According to MACE-MPA-0 (machine-learned potential), Pd6TaSb [P4/mmm, #123] has a G_VRH of 52.05 GPa, a modulus of elasticity (Hill average) of 140.1 GPa, a stiffness matrix element C11 of 231.5 GPa, a stiffness matrix element C12 of 120.7 GPa, a stiffness matrix element C13 of 114.4 GPa and a stiffness matrix element C33 of 207.8 GPa.
At the LDA level, AlGa4In3P8 [Pm, #6] shows a volume per atom of 22 Å^3/atom.